First-principles data

Compound, Case, Functional, Remark, Result
molybdenum at the Σ7 (21-30)[0001] symmetric tilt grain boundary in hcp ruthenium, 0.61 nm² per solute atom, r2SCAN meta-GGA, not checked against measurements; the host has moments that may be an artifact, "surface segregation energy from a substitutional site in bulk Ru, solute at its most stable site on either fracture surface (negative if bound) -0.31 eV"
Mn segregant at the N-terminated Ru(0001)/TiN(111) coincidence interface, "1 solute per 1.01 nm², 16:13 surface unit cell match, twist angle 13.9°, TiN strain 0.3% and 0.3%", r2SCAN meta-GGA, "not checked against measurements; an idealized interface, with no sites tried inside the TiN", "ΔE_seg^s, bulk Ru substitutional site → Ru fracture surface (negative if segregation is favored) -0.65 eV"